DFT results

Formula, Symmetry, Theory, Valence spin splitting [meV], Valence spin splitting coefficient α [eV Å], Conduction spin splitting [meV], Conduction spin splitting coefficient α [eV Å]
monoclinic LuAg(CO3)2, "C2/c, monoclinic", r2SCAN + spin-orbit coupling, 0.00, 0.00, 0.00, 0.00